First-principles data

Q: What does r²SCAN with semicore states give for an O atom (bonded to 2 In, 1 Ga and 1 Zn at 1.96 to 2.26 Å) in a-InGaZnO4 model prepared by cooling at 3 K/ps (pristine, quenched model 5) (remark: such values missed their lab check; a learned potential made the glass; the sign means little, as η is near 1)?
A: The electric quadrupole coupling constant C_Q of the O-17 nucleus is -2.02 MHz.